Calculated properties

At the HSE06 level, Sc₂ZrGa (P4/mmm) (remark: without LO-TO splitting) shows a maximum zone-center phonon frequency (no LO-TO splitting) of 205 cm-1. According to r²SCAN, Cr₄In (I4/m) (remark: without LO-TO splitting) has a maximum zone-center phonon frequency (no LO-TO splitting) of 318 cm-1. According to PBEsol, Zn2AgInTe4 (I-42m) (remark: without LO-TO splitting) has a maximum zone-center phonon frequency (no LO-TO splitting) of 176 cm-1. According to r²SCAN, Au₄SnSb (P4mm) (remark: doubtful: it relaxed to a cell whose proportions differ from the given one's by over 8%; without LO-TO splitting) has a maximum zone-center phonon frequency (no LO-TO splitting) of 156 cm-1.